Calculated properties

Within DFT-r2SCAN, an O atom (bonded to 1 In and 2 Ga; 2.76 Å from the defect) at an O vacancy (charge 0; the missing O was bonded to 1 In and 2 Ga; nearest metals Ga at 1.5 Å, In at 1.9 Å, Ga at 2.2 Å, Ga at 3.4 Å and Ga at 3.5 Å) in non-crystalline In–Ga–Zn oxide with [In]:[Ga]:[Zn] = 3:2:1 (remark: such values missed their lab check; a learned potential made the glass) is found to have an oxygen-17 quadrupolar coupling C_Q of 4.28 MHz and an electric field gradient asymmetry parameter of 0.59.
Within CCSD(T)//ωB97X-D3(BJ), dissociative electron capture by gaseous ReO2F3 to give ReO2F2 + F⁻ (remark: not checked against measurements; some of this molecule's thresholds have a large triples correction) is found to have a 0 K thermochemical threshold energy of 0.79 eV.
An O atom (bonded to 1 Ga and 2 Zn; 3.95 Å from the defect) at an O vacancy (charge 0; the missing O was bonded to 3 Ga; nearest metals Ga at 1.6 Å, Ga at 1.7 Å, Ga at 2.4 Å, Zn at 3.0 Å and Zn at 3.4 Å) in amorphous Ga-Zn-O with Ga:Zn = 1:1 was studied in DFT-r2SCAN (remark: not checked against measurements; a learned potential made the glass; with the core hole its sign may differ), where its initial-state oxygen 1s core-electron binding energy minus its mean value in the film without defects equals -0.27 eV and its initial-state O 1s core-level binding energy shift relative to the same atom in the defect-free structure equals 0.05 eV.
Within DFT-HSE06, O(i)–La(Al) in alpha-Al2O3 (in its lowest form at each charge) (remark: not checked against measurements) is found to have a ΔV_rel (q = -2, EF = EV) of 28.7 Å3, a charge-state -2 relaxation volume, Fermi level pinned to the conduction band edge of 12.3 Å3, a strain derivative of the defect formation energy, dE_f/dε, for biaxial tension in the (001) plane, q = -2, EF at the VBM of -1093 meV/%, a lowest slope of formation energy vs. tensile strain among defect orientations, uniaxial stress along [100], charge -2, Fermi level at the valence band maximum of -408 meV/% and a max ∂E_form/∂ε for [100] uniaxial stress, tension positive, maximum taken over orientations, charge state q = -2, εF = VBM of -362 meV/%.
the gas-phase silylation reaction CrO2Cl2 + SiH2Cl2 → CrO2(SiHCl2)Cl + HCl was studied in PW6B95-D3(BJ)//ωB97X-D3(BJ) (remark: not checked against measurements; a species has a lower, rearranged form), where its heat of reaction ΔH at 298 K equals 38.1 kJ/mol.
Within r²SCAN+rVV10, the band of the C-C stretch of CH bonded to two C and Ir (mixed with the bend of CH bonded to two C and Ir; the highest in wavenumber of 3 such; one mode per cell) at the reacting site after the step RuCp2 → Ru(C5H5)* + C5H5* on bare Ir(111) surface (1.0 nm² cell) (remark: such values missed their lab check in r2SCAN+rVV10; the product may have lower forms) is found to have a harmonic normal-mode frequency of 1314 cm^-1.
Within r²SCAN+rVV10//rev-vdW-DF2, CCHC on N-precovered Rh(111) (6.0 N/nm²) (1.01 nm² cell) (remark: the same calculation in rev-vdW-DF2 missed its lab check on clean surfaces; the layer has a lower arrangement that the search missed; the slab's lower magnetic state isn't used) is found to have a reaction energy of formation from gaseous CH4 and gaseous H2 of 5.08 eV and a change in adsorption energy relative to the clean surface (positive = weaker binding) of 0.93 eV.
Within rev-vdW-DF2, the dissociation step *CH2NH → *CH2 + *NH on the (0001) facet of Ti5Si3 terminated by both Si and Ti (remark: this method missed its lab check; the program warned about an electronic state) is found to have an activation energy from the adsorbed reactant of 0.77 eV and an ETS − E(gas-phase reactant) of -2.05 eV.